DFT results

Al8SiO14 [Pmc21] | r2SCAN meta-GGA | net magnetic moment 0.00 μB/atom
Cu3SbTe4 [I-42m] | r2SCAN meta-GGA | net magnetic moment 0.00 μB/atom
LaYMn4Si4 [P4/mmm] | r2SCAN meta-GGA | net magnetic moment 0.00 μB/atom
Ba3Sc2O6 [I4/mmm] | r2SCAN meta-GGA | net magnetic moment 0.00 μB/atom
ZnAlSbTe [R3m] | r2SCAN meta-GGA | net magnetic moment 0.00 μB/atom
CeNd2Os2 [Immm] | r2SCAN meta-GGA (remark: 4f moments left out) | net magnetic moment 0.00 μB/atom
Zr3TlC2 [P63/mmc] | r2SCAN meta-GGA | net magnetic moment 0.00 μB/atom
LaNi2As2 [P4/nmm] | r2SCAN meta-GGA | net magnetic moment 0.00 μB/atom
Mg2Pt3O8 [P63mc] | r2SCANh | net magnetic moment 0.00 μB/atom
CaAgAsO4 [Cmcm] | r2SCAN meta-GGA | net magnetic moment 0.00 μB/atom
Sr2Ca2P2O [I4/mmm] | r2SCAN meta-GGA | net magnetic moment 0.00 μB/atom
Zn3Ga [Pm-3m] | r2SCAN meta-GGA | net magnetic moment 0.00 μB/atom
RaSrNBr [R-3m] | r2SCAN+rVV10 | net magnetic moment 0.00 μB/atom
YNi3ZnB [P6/mmm] | r2SCAN meta-GGA | net magnetic moment 0.00 μB/atom
BaBi6V4O20 [P-1] | HSE06 hybrid DFT | net magnetic moment 0.00 μB/atom
GaF3 [R-3c] | r2SCAN meta-GGA | net magnetic moment 0.00 μB/atom